Calculated properties

AlAuTe2 (Pccm)
functional: r2SCAN+rVV10
exfoliation energy: 15.6 meV/Å^2
E_exfoliation: 92 meV/atom
exfoliation energy relative to a lower-energy bulk stacking: 19.4 meV/Å^2
monolayer ionization energy: 5.26 eV

PdAg3Br8 (R-3m)
functional: r2SCAN+rVV10
exfoliation energy: 13.7 meV/Å^2
E_exfoliation: 62 meV/atom
exfoliation energy relative to a lower-energy bulk stacking: 15.8 meV/Å^2
monolayer DOS at EF: 0.48 per eV per atom

Zr5P2S4 (R-3m)
functional: r2SCAN+rVV10
exfoliation energy: 23.0 meV/Å^2
E_exfoliation: 24 meV/atom
monolayer DOS at EF: 0.29 per eV per atom
monolayer work function: 5.79 eV
layer height h from lowest to highest nucleus: 15.83 angstrom

Cd(H2PO4)2·2H2O (P21/c)
functional: r2SCAN+rVV10
exfoliation energy: 34.1 meV/Å^2
E_exfoliation: 75 meV/atom
exfoliation energy of the unrelaxed monolayer: 61.8 meV/Å^2
monolayer ionization energy: 7.28 eV

LuO2H2Cl (P21/m)
functional: r2SCAN+rVV10
exfoliation energy: 49.2 meV/Å^2
E_exfoliation: 88 meV/atom
monolayer ionization energy: 7.53 eV
single-layer electron affinity: 2.63 eV
layer height h from lowest to highest nucleus: 5.26 angstrom

VPtTe4 (P2/m)
functional: r2SCAN+rVV10
exfoliation energy: 27.8 meV/Å^2
E_exfoliation: 125 meV/atom
exfoliation energy of the unrelaxed monolayer: 34.8 meV/Å^2
monolayer DOS at EF: 0.49 per eV per atom
monolayer work function: 5.19 eV

Sn2TeSe3 (Pmn21)
functional: r2SCAN+rVV10
exfoliation energy: 17.7 meV/Å^2
E_exfoliation: 78 meV/atom
vacuum level difference between the two sides of the monolayer: 0.25 eV

Y7C3OI6 (Pmma)
functional: r2SCAN+rVV10
exfoliation energy: 12.0 meV/Å^2
E_exfoliation: 31 meV/atom
monolayer DOS at EF: 0.22 per eV per atom
monolayer work function: 3.95 eV
layer height h from lowest to highest nucleus: 8.60 angstrom

FeHfCl6 (C2/c)
functional: r2SCAN+U+rVV10
exfoliation energy: 11.8 meV/Å^2
E_exfoliation: 50 meV/atom
monolayer ionization energy: 7.18 eV

NbV2Te6 (C2/m)
functional: r2SCAN+rVV10
exfoliation energy: 22.4 meV/Å^2
E_exfoliation: 86 meV/atom
monolayer DOS at EF: 0.32 per eV per atom
monolayer work function: 5.05 eV
layer height h from lowest to highest nucleus: 3.67 angstrom

AuBO3 (P21/c)
functional: r2SCAN+rVV10
exfoliation energy: 27.5 meV/Å^2
E_exfoliation: 88 meV/atom
exfoliation energy relative to a lower-energy bulk stacking: 28.2 meV/Å^2

C5H3CuN5O2 (C2/c)
functional: r2SCAN+rVV10
exfoliation energy: 17.1 meV/Å^2
E_exfoliation: 30 meV/atom
monolayer ionization energy: 4.69 eV
single-layer electron affinity: 3.84 eV
layer height h from lowest to highest nucleus: 6.98 angstrom